HSE06 run on CoFe2Se4 (space group C2/m) (remark: doubtful) finished: volume per atom = 18 A^3/atom
PBEsol run on LiBaSr3B3N6 (space group R-3m) finished: volume per atom = 15 A^3/atom
PBEsol run on PtCoCu6 (space group P4/mmm), +1.6% isotropic strain within the (001) plane finished: volume per atom = 12 A^3/atom
EAM (force field) run on Ti4PdCu (space group I422) finished: volume per atom = 17 A^3/atom